With DFT-PBEsol, we obtain for ZnSiSbAs in I2₁2₁2₁ a computed E_gap of 0.31 eV.
With PET-OMat-S (machine-learned potential), we obtain for FeTi₂Si₂ in C2/m a lowest zone-center optical phonon frequency (negative if imaginary) of 142.2 cm^-1.
Calculations on the (10-10) surface of Sc4Rh2NiGa in R-3m (3.9 Å film) with DFT-r2SCAN yield a vacuum work function of 3.20 eV.
With DFT-HSE06, we obtain for a (001)-oriented slab of TiSe₂ (thickness t ≈ 8 Å) a computed minimum vertical band gap of 0.363 eV.
With DFT-HSE06, we obtain for a sheet of Ge4Se3Te in P21/m (2 layers) a computed minimum vertical band gap of 1.507 eV.
With PET-OMAD-S+D3(BJ) (machine-learned potential), we obtain for InGaAl₈P₈Sb₂ in C2 a v_L (polycrystal) of 6.041 km s⁻¹, a S-wave velocity of the polycrystalline material of 3.190 km s⁻¹ and a Debye temperature derived from elastic moduli of 380.4 K.
Calculations on the WPt₂Ni₂(110) surface in C2/m (film thickness 9.5 Å) with optB88-vdW yield a density of states within about 0.2 eV of the Fermi energy of 0.856 states/eV per atom.
With DFT-PBEsol, we obtain for a neutral interstitial Ar atom in Mg₃Sc₄Ru in P4/mmm (32-atom supercell) a density of states within about 0.4 eV of the Fermi energy of 0.818 states/eV per atom.
Calculations on a substitutional Hf impurity at the Ti site in monoclinic Ba₂TiO₄ (1 out of 4) with TM yield a computed maximum gap around the Fermi energy of 4.024 eV and a computed gap between the highest occupied and lowest unoccupied levels of 4.024 eV.
Calculations on ScInO in R3̄m with DFT-PBEsol yield a cell volume per atom of 17.3 Å^3/atom.
Calculations on CoPtCu₂ in P4mm with DFT-PBEsol yield a lowest zone-center optical phonon frequency (negative if imaginary) of 116.3 cm^-1.
Calculations on the PdNiGeSi(010) surface in Pmc2₁ (film thickness 11.8 Å) with DFT-r2SCAN yield an average nearest-neighbour interatomic distance of 2.357 Å, a slab thickness d between the centres of the outermost atoms of 10.75 Å and a shortest nearest-neighbor distance of 2.290 Å.
Calculations on the (100) surface of Pb3Sn2SSe4 in I4/mmm (8.5 Å film) with DFT-PBEsol yield a γ_surf of 0.33 J/m².
With DFT-r2SCAN, we obtain for a substitutional Pb impurity at the Al site in LiZn₂AlO₄ in I4̄2m (1 out of 5) a net spin magnetic moment per cell of 1 μ_B and a largest atomic spin magnetic moment of 0.168 μ_B.
Calculations on Zn₃AsBr₂I in Pm with TASK yield a computed maximum gap around the Fermi energy of 2.884 eV and a computed gap between the highest occupied and lowest unoccupied levels of 2.884 eV.
Calculations on a neutral Ac monovacancy in AcZn₂PN₄ in I4̄2m (32-atom host supercell, chemical potentials taken from the elemental phases) with DFT-PBEsol yield a defect formation energy of 7.42 eV.